Q: What does hybrid DFT (HSE06) give for an As vacancy near the interface of pseudomorphic In0.5Al0.5As on In0.5Ga0.5As(001) (3.7 Å into the In0.5Ga0.5As from interface 1, at a site bonded to 2 Ga + 2 In) (remark: one site in one model; shallow levels aren't counted)?
A: The stable charge state q for E_F anywhere in the In0.5Ga0.5As band gap is 1 e.

Task: estimate the PBEsol on r2SCAN geometries result for Pt dissolved in hafnium carbide HfC (space group Fm-3m, No. 225) (chemical potentials bounded by the elemental phases or spontaneous vacancy formation, competing compounds not considered) (remark: not checked against measurements).
Answer: equilibrium interstitial diffusion activation energy Q in the Hf-rich limit, measured from its lowest-energy site 6.83 eV and equilibrium interstitial diffusion activation energy Q in the C-rich limit, measured from its lowest-energy site 6.61 eV

Q: What does r2SCAN+rVV10 on rescaled rev-vdW-DF2 geometries give for outward migration of B at the C54-phase TiSi2(131) surface with mixed Si/Ti termination (a < b < c setting, B coverage 1.4 nm⁻², outward, lowest-energy site ≤ 2.15 Å deep → lowest-energy surface site) (remark: not checked against measurements; the saddle leads to a state with a displaced host atom)?
A: The overall activation energy (no ZPE) is 0.84 eV.

Task: estimate the HSE06+D3(BJ)//r2SCAN+rVV10 result for an isolated In adatom on the clean p(2×2) buckled-dimer Ge(100) surface (remark: the same calculation in r2SCAN+rVV10 missed its lab check on metal adatoms; may depend on the cell and k-mesh).
Answer: ΔE_ads from the free atom (negative = exothermic) -2.410 eV

Task: estimate the hybrid DFT (HSE06) result for a substitutional manganese impurity at the germanium site (Mn_Ge) in rutile GeO2 (charge -1, spin 2, about D2h symmetry, nucleus: O with 2 Ge at 1.81 Å and 1 Mn at 2.04 Å, 2.04 Å from the atom with the most spin, mean of 2 alike).
Answer: atomic p spin population ρ_p (PAW sphere) 0.037 electrons

Task: estimate the r2SCAN+rVV10 result for a free-standing (-111) film of 5 cation layers cut from monoclinic (P21/c) Hf0.5Zr0.5O2 (Hf and Zr in alternate planes, with 4 × (O replaced by 2 F) on each face per 44 Å² cell) (remark: not checked against measurements).
Answer: surface stress component parallel to the 6.73 Å lattice vector (positive = tensile) -0.38 N/m, surface stress perpendicular to the 6.73 Å cell edge (tensile positive) -1.34 N/m and abs. shear surface stress (along the 6.73 Å cell axis) 0.60 N/m

Q: What does PBEsol on r2SCAN geometries give for Si on Pt's site at the intrinsic stacking fault on (111) in Pt (space group Fm-3m) (remark: not checked against measurements; a lower structure may be missing)?
A: The segregation energy at the site closest to the fault plane (negative = bound) is 0.144 eV.

Q: What does DFT (r2SCAN) give for vacancy-mediated hafnium diffusion in vanadium aluminum carbide V2AlC (space group P63/mmc, No. 194) (replacing aluminum, with an aluminum-site vacancy as its partner) (remark: this method missed its lab check; diffusion in real samples may be far faster)?
A: The activation energy of diffusion with equilibrium vacancies, referenced to bulk Al is 3.97 eV.